Calculations on CuRh2Y2 (No. 71) with r²SCAN yield an intensity reflection coefficient at 450 nm of 51 %, an intensity reflection coefficient at 550 nm of 49 %, an intensity reflection coefficient at 633 nm of 49 % and an intensity reflection coefficient at 650 nm of 49 %.
With r²SCAN, we obtain for Au3Cu12Ni (No. 123) an average interband contribution to Im(ε) in the 800–2500 nm range of 50.